[HSE06] V_O–2H complex near the o-Hf0.5Zr0.5O2(100)/a-SiO2 interface, 5.9 Å from interface 1, on the orthorhombic Hf0.5Zr0.5O2 side (remark: one site in one model; the passivant doesn't stay bonded at the defect; this method missed its lab check): transition level above valence band of orthorhombic Hf0.5Zr0.5O2 (+4/+2) = 2.49 eV